LDA predicts that Sn2Ge2SSe3 [Pm] (2 + 2 superlattice) has a hole mass (harmonic mean over directions) of 0.352 m_e and a highest zone-centre vibration of the computed cell of 268.4 cm⁻¹.
r²SCAN gives SnCsClIBr [P4/mmm] (periodic 1/1 multilayer) a volume of 41.0 Å³ per atom.
optB88-vdW gives Ga4N2AsP [P21] (2 + 2 superlattice) a volume of 16.6 Å³ per atom.
PBEsol gives Hf2PdZn [P4/mmm] a calculated band gap of 0.00 eV.
rVV10 gives a sheet of In2Te3 (two layers, parallel, Te over Te) a density of states within about 0.2 eV of the Fermi level of 0.453 states/eV per atom.
rev-vdW-DF2 gives ReMoS2TeSe [Pm] (periodic 2/2 multilayer) a calculated band gap of 0.00 eV.
PET-OMAD-S+D3(BJ) (machine-learned potential) predicts that an ultrathin sheet of SiSSe (bilayer, 180° twist, Se on top of Se) has a binding energy of the two layers of 0.533 J/m².
PET-MAD-S 1.6 (machine-learned potential) predicts that Ga3PAsSb [Cm] has a shear modulus (Hill average) of 39.28 GPa, a Young's modulus (Hill average) of 97.30 GPa and a highest zone-centre vibration of the computed cell of 345.4 cm⁻¹.